Computed values

Crystal & Symmetry & System & Functional & Remark & E_surf [J/m^2] \\
\hline
(0 1 0)-oriented monoclinic CuInGa3 surface & P2_1/m & 3.9 Å thick & PET-OMat-S (machine-learned potential) & - & 0.59 \\
(11-20)-oriented trigonal ordered Zr0.5Ti0.5As surface & P-3m1 & 3.7 Å thick & HSE06 hybrid DFT & doubtful: it includes the strain energy of another functional's geometry & 1.07 \\
(0 1 0)-oriented orthorhombic YCuO3 surface & Pbcm & 18.2 Å thick & MACE-MPA-0 (machine-learned potential) & - & 1.06 \\
(1 0 0)-oriented tetragonal SrTiN2 surface & P4/nmm & 5.8 Å thick & DFT (PBEsol) & - & 1.39 \\
Co2PtNi4 & Imm2 & (010) surface, 5.2 Å film & DFT (PBEsol) & - & 2.67 \\
(1 1 0)-oriented tetragonal Ca5Ag4Zn surface & P4/mmm & 10.3 Å thick & SOGGA & doubtful: it includes the strain energy of another functional's geometry & 0.72 \\
Ti2In2N & R-3m & (10-11) surface, 5.4 Å film & r2SCAN meta-GGA & - & 1.64 \\
(0 1 0)-oriented orthorhombic Cd3S2Te surface & Imm2 & 12.8 Å thick & Stillinger-Weber (force field) & - & 0.85 \\
(10-11)-oriented rhombohedral MnNiSe3 surface & R-3 & 10.1 Å thick & rMS-RPBEl & doubtful: it includes the strain energy of another functional's geometry & 0.50 \\
Ti6Sn2O & P-3m1 & (0001) surface, 14.2 Å film & SOGGA & doubtful: it includes the strain energy of another functional's geometry & 2.09 \\
(1 1 0)-oriented MnP-type iridium monosilicide surface & - & 5.6 Å thick & DFT (PBEsol) & - & 2.39 \\
(11-20)-oriented rhombohedral Pb3SnO6 surface & R-3 & 5.9 Å thick & DFT (PBEsol) & - & 0.55 \\